| formula | space group | system | functional | result |
|---|---|---|---|---|
| Y$_4$CNO$_2$ | I4/mmm | - | WC | electronic density of states near the Fermi level (within about 0.2 eV) 0.187 states/eV per atom |
| Ti$_3$C | Cmcm | - | DFT (PBEsol) | electronic density of states near the Fermi level (within about 0.2 eV) 0.907 states/eV per atom |
| TaZrCGe | P-6m2 | on the lattice of HfZrCGe | HSE06 hybrid DFT | electronic density of states near the Fermi level (within about 0.2 eV) 0.500 states/eV per atom |
| La$_2$RuGaSb | P4/mmm | - | vdW-DF-cx | electronic density of states near the Fermi level (within about 0.2 eV) 0.450 states/eV per atom |
| AgCuAl$_4$ | R$\bar{3}$m | - | HSE06 hybrid DFT | electronic density of states near the Fermi level (within about 0.2 eV) 0.247 states/eV per atom |
| MoCo | P4/mmm | -1% (001) biaxial strain | BEEF-vdW | electronic density of states near the Fermi level (within about 0.2 eV) 0.658 states/eV per atom; mean Fermi velocity ⟨v$_F$⟩ 5.326 10⁵ m/s; strain energy E$_s$ 3.852 meV/atom; ⟨σ$_∥$⟩ (tension positive) -4.519 GPa |
| PtPd | I4$_1$/amd | - | SOGGA | electronic density of states near the Fermi level (within about 0.2 eV) 1.885 states/eV per atom; mean Fermi velocity ⟨v$_F$⟩ 2.953 10⁵ m/s; Drude plasma energy ħω_p averaged over directions 6.697 eV; Drude ħω_p (ab-plane component) 7.027 eV; Drude plasma energy ħω_p along the c axis 5.981 eV; orientationally averaged ρλ figure of merit 4.355 10⁻¹⁶ Ω m² |
| ZrTiGe$_2$ | P2/m | - | optB88-vdW | electronic density of states near the Fermi level (within about 0.2 eV) 0.441 states/eV per atom; mean Fermi velocity ⟨v$_F$⟩ 3.507 10⁵ m/s |
| Zr2CoRh | P4/mmm | - | DFT (PBEsol) | electronic density of states near the Fermi level (within about 0.2 eV) 1.054 states/eV per atom; mean Fermi velocity ⟨v$_F$⟩ 3.881 10⁵ m/s; electron spin polarization in an energy window around E$_F$ -2.77 %; largest local magnetic moment (spin contribution) 0.277 μB |
| MgScInSi | Pmmm | - | HSE12s | electronic density of states near the Fermi level (within about 0.2 eV) 0.383 states/eV per atom; mean Fermi velocity ⟨v$_F$⟩ 6.876 10⁵ m/s; Voigt–Reuss–Hill shear modulus 33.99 GPa; VRH-averaged elastic modulus E 87.69 GPa; Poisson's ratio ν$_H$ in the Hill approximation 0.290; longitudinal wave speed c$_L$ in a polycrystal 5.054 km s⁻¹ |
| Ni2AgSn | Cmcm | - | rSCAN | electronic density of states near the Fermi level (within about 0.2 eV) 0.521 states/eV per atom |
| CsKO2Cl | Cm | on the lattice of CsRbO2Cl | HSEsol+SOC | electronic density of states near the Fermi level (within about 0.2 eV) 0.853 states/eV per atom |
| ZrTiIr$_6$ | P4/mmm | - | DFT-LDA | electronic density of states near the Fermi level (within about 0.2 eV) 0.737 states/eV per atom |
| Fe$_2$C | I4/mcm | - | HSE06 hybrid DFT | electronic density of states near the Fermi level (within about 0.2 eV) 0.265 states/eV per atom; electron spin polarization in an energy window around E$_F$ -18.42 %; largest local magnetic moment (spin contribution) 3.050 μB |
| LaCuSi | P6$_3$/mmc | - | HSE06 hybrid DFT | electronic density of states near the Fermi level (within about 0.2 eV) 0.191 states/eV per atom |
| Ca$_2$AuPd | P4/mmm | - | OFR2 | electronic density of states near the Fermi level (within about 0.2 eV) 0.449 states/eV per atom; mean Fermi velocity ⟨v$_F$⟩ 6.717 10⁵ m/s |